We ran r2SCAN on HSE06 geometries on Ca on Al's site in wurtzite AlN in P63mc (charge +1, spin 1, about Cs symmetry, nucleus: N with 4 Al at 1.85 to 1.90 Å, 2.82 Å from the atom with the most spin, mean of 2 alike) and found that its e²Qq/h (¹⁴N) is 0.18 MHz and its net spin within the atom's Voronoi cell is 0.063 electrons.
When the aqueous cleavage of the Si-H bond of Si(OH)3-H by HF2⁻ with NH4⁺ (3 further explicit waters, etchant at 1 mol/L, its parts already together, associative path) is calculated with B3LYP-D4/C-PCM (remark: this method missed its lab check), the ΔG at 25 °C from the lower to the upper of the two points defining the ωB97M-V barrier is 73.5 kJ/mol.
When a Co interstitial in 4H-SiC (4H polytype, charge +1, 2 unpaired electrons) is calculated with HSE06, the minimum principal value of the onsite force-constant tensor Φ_ii of the cobalt atom is 11.3 eV/Å², the Co self-force constant in the principal direction of intermediate stiffness is 20.7 eV/Å² and the maximum principal value of the onsite force-constant tensor Φ_ii of the cobalt atom is 20.7 eV/Å².
When fluorinated rutile GeO2(110), with 5.6 terminal F and 5.6 bridging F per nm², after replacing 0.9 O per nm² by 2 F each (1.07 nm² cell) is calculated with r2SCAN+rVV10 (remark: a rebuilt layer, which a real surface needn't reach; from a provisional projection; sensitive to the slab's thickness), the mean ICOHP of the intact back bonds to F, O before the modification (lifted surface Ge bonded to 1 F of the added atoms) is -5.74 eV and the mean ICOHP of the intact back bonds to F, O after the modification (lifted surface Ge bonded to 1 F of the added atoms) is -6.21 eV.
When the band of the torsion of OH bonded to Hf (one mode per cell) at the reacting site after the step Hf-O-H* + Hf(NMe2)4 → Hf-O-Hf(NMe2)3* + HNMe2 (earlier: HfCl4 binds at O-H and loses Cl as HCl, then H2O replaces the grafted group's Cl with OH, releasing HCl (three times)) on (101) surface of α-cristobalite SiO2 with 4.9 Q³ silanols/nm² (1.6 nm² cell) is calculated with r2SCAN+rVV10 (remark: the product may have lower forms; less sure, as it couples to atoms that were held), the portion of the band attributable to the stated motion is 71 %.
We ran LAK ΔSCF on r2SCAN geometries on an O atom (neighbours Ga at 1.87 Å (which has 4 O), Zn at 1.95 Å (4 O), Zn at 2.24 Å (5 O), In at 2.26 Å (6 O); 2.58 Å from the defect) at an O vacancy (charge +2; the missing O was bonded to 1 In, 1 Ga and 2 Zn; nearest metals Zn at 2.2 Å, Zn at 2.4 Å, Ga at 2.5 Å, In at 2.6 Å and Ga at 3.5 Å) in amorphous InGaZnO4 (remark: not checked against measurements; a learned potential made the glass; without the cell's charged background, about 0.2 eV higher per unit of positive charge) and found that its O 1s XPS binding energy shift vs. the mean over O atoms in the defect-free film is 0.48 eV.
When an N atom (in C9H17N2Zr; bonded to 2 C and Zr; N-C 1.44 Å, N-Zr 2.08 Å) of the adsorbed product of the step O-H* + ZrCp(NMe2)3 → O-Zr(C5H5)(NMe2)2* + HNMe2 on HfO2(-111) (monoclinic, hydroxylated, 2.3 terminal OH + 2.3 bridging OH + 2.3 H2O per nm²) (coverage 0.76 per nm²) is calculated with r2SCAN ΔSCF on r2SCAN+rVV10 geometries (remark: its lab check passed, but had no case like this; the product may have lower forms), the N 1s core ionization energy (relative to the vacuum level of the surface with no adsorbate, calibrated using one experimental peak) is 402.29 eV.
When CHCCHCHCHC adsorbed on Ni/Si-terminated NiSi(010) (axes b < a < c) is calculated with RPBE//rev-vdW-DF2 (remark: the same calculation in rev-vdW-DF2 missed its lab check; the surface itself rearranges), the formation energy (reference species: CH4(g), H2(g)) is 7.99 eV.
We ran optB88-vdW//rev-vdW-DF2 on the reaction TaH3(NH3)Cp2* → TaH3Cp2* + NH3* on N-terminated ε-TaN(10-11) (remark: the same calculation in rev-vdW-DF2 missed its lab check; an adsorbate's ring lies on the surface, and has nearly left its metal) and found that its forward barrier E_a,fwd, referenced to the adsorbed reactant is 0.62 eV.
We ran r2SCAN+rVV10 on rescaled PBEsol geometries on the surface step with line direction [1-10] on the (110) plane of molybdenum silicide (MoSi2) (C11b structure, unreconstructed, one layer high, from the vicinal (3 3 -2) surface with terraces 11.7 Å wide, second lowest-energy edge termination in PBEsol at midway chemical potentials, whose least coordinated atom is Si with 5 neighbours, stoichiometric) (remark: such dipoles came out smaller than the few measured ones) and found that its step dipole moment per repeat unit (positive when it reduces the work function) is -0.317 D.
Experimentally, ZnS (zinc blende, F-43m) has a defect level below the conduction band of 0.18 eV (single crystal, for Al, donor, heavily doped, carrier density vs temperature). We ran DD-RSH-CAM + a hydrogenic model with r2SCAN's band mass on a substitutional Al impurity at the Zn site in zinc-blende ZnS (remark: this method missed its lab check) and found that its charge-state transition level (0/+1) referenced to the VBM is 4.06 eV and its charge-state transition level (0/+1) under the CBM is 0.04 eV.
We ran HSE06 on Ga on P's site in zinc-blende InP in F-43m (charge +3, spin 1/2, about Cs symmetry, nucleus: P with 4 In at 2.51 to 2.58 Å, 4.52 Å from the atom with the most spin, mean of 2 alike) (remark: this charge is never the stable one; the isotropic part lacks core polarization) and found that its ³¹P principal hyperfine coupling constant (smallest in magnitude) is 17.4 MHz, its intermediate-magnitude principal value of the ³¹P hyperfine tensor is 18.8 MHz and its ³¹P HFC A_zz (principal value of largest magnitude) is 65.3 MHz.
We ran PBEsol with a finer k-mesh on r2SCAN+rVV10 geometries on an O-terminated RuO2(100) / Hf0.5Zr0.5O2 (001) (monoclinic, space group P21/c) / O-terminated RuO2(100) capacitor with shorted electrodes (8 cation planes thick, ordered alloy, clamped to the polar phase's lattice, twofold axis a along the polar phase's long axis, rutile RuO2 strained to fit the film, abrupt single-domain model) (remark: the same calculation in HSE06 missed its lab check) and found that its electron injection barrier (average of top and bottom contacts) is 2.34 eV and its mean VBO of the two electrode interfaces (E_F − E_V) is 1.45 eV.
When the gas-phase addition Mo((CH3)3CN)2(N(CH3)2)2 + N2H4 → Mo((CH3)3CNH)((CH3)3CN)(N(CH3)2)2(NH2NH) is calculated with transition-state theory with Eckart tunneling on ωB97M-V//ωB97X-D3(BJ) (remark: not checked against measurements; may be far slower at low pressure), the decadic logarithm of the fraction of reactive collisions in the infinite-pressure limit at 100 °C is -20.3, the decadic logarithm of the fraction of reactive collisions in the infinite-pressure limit at 200 °C is -17.6, the decadic logarithm of the fraction of reactive collisions in the infinite-pressure limit at 300 °C is -15.7 and the decadic logarithm of the fraction of reactive collisions in the infinite-pressure limit at 400 °C is -14.3.
When F-43m GaAs containing 6.9×10²⁰ cm⁻³ of B_Ga defects (3.12% of Ga sites) (periodic array of neutral dopants, at the undoped r2SCAN lattice, no spin-orbit coupling) is calculated with LAK on r2SCAN geometries (remark: not checked against measurements), the host-band free-carrier density normalised to the dopant density is 0.00.
When TaF5* dissociation into TaF4* and F* on Al-terminated Al3Ta(110) with 17.2 preadsorbed H atoms per nm² (1.4 nm² cell) is calculated with harmonic transition-state theory on r2SCAN+rVV10//rev-vdW-DF2 (remark: the same calculation in rev-vdW-DF2 missed its lab check on clean surfaces' barriers; the surface itself rearranges; the search may have missed a lower arrangement of the layer; may include a further rebuilding of the surface; any barrier to entering the layer is left out; may be too fast, as any rise to the separated fragments isn't counted), the log10 of the probability of reaction per impinging gas molecule at 300 °C, provided the layer does not block it is 0.0.
We ran r²SCAN on cleavage along a (111) plane doped with Bi at Cu sites in cubic Cu in Fm-3m (18.09 Bi per nm² or 1 per primitive cell of the plane, neutral cell, cut between atomic planes 2.06 Å apart) (remark: the guests by themselves already part the crystal) and found that its decohesion stress at 0.25 Å opening without atomic relaxation is 4.22 GPa, its decohesion stress at 0.45 Å opening without atomic relaxation is 5.19 GPa, its decohesion stress at 0.58 Å opening without atomic relaxation is 5.35 GPa, its decohesion stress at 0.65 Å opening without atomic relaxation is 5.30 GPa, its decohesion stress at 0.9 Å opening without atomic relaxation is 4.77 GPa and its decohesion stress at 1.4 Å opening without atomic relaxation is 3.52 GPa.
We ran PBEsol ΔSCF on r2SCAN+rVV10 geometries on a C atom (bonded to H and 2 C, and to Ir of the surface; C-C 1.48 to 1.51 Å, C-surface Ir 2.10 Å; one of 2 alike) of intact adsorbed (1,3-cyclohexadiene)(methylcyclopentadienyl)iridium on bare Ir(111) (coverage 0.98 per nm²) (remark: not checked against measurements; partly dissociated, with a bond stretched by over 18%) and found that its core-level C 1s binding-energy shift (relative to C bonded to H, 2 C and Ir in gaseous Ir(MeCp)(chd), C-C 1.42 to 1.43 Å, C-Ir 2.27 Å, after adding the adsorbate-free surface's work function) is -0.79 eV.
When an O atom (neighbours In at 2.11 Å (which has 5 O), In at 2.14 Å (5 O), In at 2.25 Å (5 O), In at 2.55 Å (5 O); 2.35 Å from the defect) at an O vacancy (charge +2; the missing O was bonded to 3 In; nearest metals In at 2.2 Å, In at 2.3 Å, In at 2.4 Å, Ga at 3.6 Å and Ga at 3.8 Å) in amorphous indium gallium oxide with an atomic In:Ga ratio of 3:1 (1 eV broadening, energy scale calibrated to ZnO's measured peak) is calculated with r2SCAN with half a core hole (remark: such values missed their lab check; a learned potential made the glass; includes a lasting rearrangement of the glass), the O K-edge absorption threshold (taken at a cross-section of 0.25 Mb) is 531.32 eV, the centre of gravity of the oxygen K-edge X-ray absorption spectrum over 528–548 eV is 537.88 eV, the energy of the 1st of 2 peaks in the oxygen K-edge X-ray absorption spectrum is 533.4 eV and the E_peak (O K-edge XAS, 2nd of 2 peaks) is 538.5 eV.
When gaseous CoCp(chd) (name: (1,3-cyclohexadiene)(cyclopentadienyl)cobalt) is calculated with B2GP-PLYP-D3(BJ)//ωB97X-D3(BJ) (remark: not checked against measurements; the double hybrid and the other functionals disagree; spin-contaminated), the first vertical ionization energy is 8.03 eV, the adiabatic IP is 7.30 eV and the VDE (anion) is 1.12 eV.
When the reactant complex of the gas-phase abstraction Ru(EtCp)2 + F → Ru(cyclo[C(CHCH3)CHCHCHCH])(EtCp) + HF (doublet) is calculated with ωB97M-V//ωB97X-D3(BJ) (remark: not checked against measurements), the enthalpy change from the free reactants at 298 K is -169.9 kJ/mol.
When gaseous Mg(tBu)Cl (name: (tert-butyl)chloromagnesium) is calculated with binary-encounter-Bethe (BEB) theory on G0W0 levels//ωB97X-D3(BJ) (remark: this method missed its lab check), the σ_max (total electron-impact ionization) is 18.5 Å².
We ran ωB97M-V//ωB97X-D3(BJ) on the gas-phase abstraction Cu(P(CH3)3)Cp + O → Cu(P(CH2)(CH3)2)Cp + OH (remark: this method missed its lab check on activation energies; the saddle lies below the separated products) and found that its activation enthalpy at 298 K relative to the separated reactants on the triplet surface is -88.5 kJ/mol.
We ran rev-vdW-DF2 on the reaction Mo((CH3)3CN)2(N(CH3)2)2* → Mo((CH3)3CN)2(CH3NCH2)(N(CH3)2)* + H* on Mo(110) precovered with 4.6 CN per nm² (1.75 nm² cell) (remark: this method missed its lab check on clean surfaces' barriers; the layer rearranges into a higher form than its reference, and a lower one may exist; the surface itself rearranges) and found that its reverse activation energy relative to the separately adsorbed products is 1.04 eV.
We ran HSE06 on C on Ga's site near the interface of Si3N4 on the polar faces of GaN (3.7 Å into the GaN from interface 1, the Ga face, (0001), of GaN against Si3N4) (remark: one site in one model; this method missed its lab check) and found that its trap energy E_T − E_V for the +2/+1 transition, with respect to the GaN valence band is 0.81 eV and its trap energy E_T − E_V for the +1/0 transition, with respect to the GaN valence band is 2.70 eV.
When an O atom (in N2O; bonded to N, and to Si of the surface) of reacted N2O (turned into CH3N2O (with CH3 from the slab, on Si)) on silicon (111) surface with one CH3 bonded to every outermost atom (coverage 0.87 per nm²) is calculated with HSE06 ΔSCF on r2SCAN+rVV10 geometries (remark: not checked against measurements; other products may be lower), the O 1s binding energy minus that of O bonded to N in gaseous N2O is -5.61 eV.
When the vacancy–Ga complex (V_In–Ga_In) in bixbyite In2O3 (on the In site with 6 O neighbours at a mean 2.19 Å and the In site with 6 O neighbours at a mean 2.19 Å, net spin 1 μB at charge 0 and 0 μB at charge -1) is calculated with HSE06, the charge-state transition level (-1/0) referenced to the VBM is 2.21 eV and the charge-state transition level (-1/0) under the CBM is 0.40 eV.
When H3O⁺-mediated Ta–O bond hydrolysis in TaO(OH)2–OTaO(OH)2 (Ta2O5 cluster model) in aqueous solution (4 further explicit waters, etchant at 1 mol/L, hydrolysis) is calculated with LC-ωPBE-D3(BJ)/SMD//B3LYP-D4 (remark: this method missed its lab check; the change with temperature is unreliable; the metal has fewer neighbors than in many solids, so may react far more easily than its film; the metal may hold too few waters; ωB97M-V's barriers on metals are below measured ones; forms with a further bridge, which can be much lower, were left out), the decadic logarithm of the Eyring–Polanyi rate per bond in s⁻¹ at 80 °C with etchant at 1 mol dm⁻³ is 3.2 and the decadic logarithm of the Eyring–Polanyi rate per bond in s⁻¹ at 160 °C with etchant at 1 mol dm⁻³ is 4.9.
When a substitutional Hf impurity at the Nb site in ferroelectric LiNbO3 in R3c is calculated with HSE06, the shortest Hf–O separation, defect charge +1 is 1.97 Å and the Hf displacement from the ideal lattice site, charge state +1 is 0.16 Å.
We ran r²SCAN on an O atom (of a hydroxyl; neighbours Ga at 1.86 Å (which has 3 O), Zn at 2.05 Å (4 O); H at 1.005 Å; 1.01 Å from the defect) at an O vacancy holding two H (charge +2; as one H on metal and a hydroxyl; the missing O was bonded to 2 Ga and 2 Zn; nearest metals Ga at 1.7 Å, Ga at 2.3 Å, Zn at 2.4 Å, Zn at 2.5 Å and Ga at 3.5 Å) in amorphous gallium zinc oxide with an atomic Ga:Zn ratio of 2:1 (remark: not checked against measurements; a learned potential made the glass; without the cell's charged background, about 0.2 eV higher per unit of positive charge; with the core hole its sign may differ) and found that its ΔE_B(O 1s, initial state) with respect to the pristine-film O average is 0.26 eV and its initial-state ΔBE(O 1s) vs. the same atom without the defect is 0.53 eV.
We ran r²SCAN on the vacancy–B complex (V_O–B_Mg) in magnesium oxide (MgO) (charge +2, Cs symmetry, local vibrational mode: the 3rd highest of 4, mostly of atoms other than the defect's B) and found that its fraction of the mode's kinetic energy on an O atom 1.41 Å from the defect's B (larger fraction of 2 such atoms) is 0.32, its kinetic energy distribution (KED) fraction for the more weakly contributing of 2 O atoms located 1.41 Å from the defect B is 0.32, its mode kinetic energy fraction on O at 1.40 Å from the defect's B is 0.32 and its fractional contribution of the defect's boron atom to the kinetic energy of the mode is 0.02.
When rock salt AlN with Mg on 8.33% of the cation sites and Sn on 8.33% of the cation sites (stress-free, one quasi-random Al40Mg4Sn4N48 cell) is calculated with GGA-PBEsol (remark: the same calculation in r2SCAN+rVV10 missed its lab check), the energy above the wurtzite phase is 223.6 meV per formula unit.